pentatitanium trisilicide (space group P63/mcm, No. 193), N bound to the Si vacancy, N in 4-fold Ti coordination | r²SCAN | N LVM energy (lowest of 3 modes, fixed host): 22 meV | energy quantum of the second-highest of the three localised nitrogen vibrations with the host held fixed: 38 meV | energy of the highest of the three local vibrational modes of N in a frozen host lattice: 49 meV